Simulation summary

| crystal | symmetry | theory | centre wavenumber of the strongest Raman band [cm-1] | % of total integrated Raman intensity in the dominant peak | Raman efficiency of the strongest peak [×10⁻⁹ per cm per sr] | total Raman scattering efficiency [×10⁻⁹ per cm per sr] | average electronic dielectric constant |
|---|---|---|---|---|---|---|---|
| orthorhombic HNaO4SiZn | P212121, No. 19 | DFT-r2SCAN | 2815 | 34 | 53 | 160 | 2.61 |
| orthorhombic AlInP2Se8 | P222, No. 16 | r2SCAN+rVV10 and r2SCAN | 228 | 27 | 1900 | 6900 | 5.07 |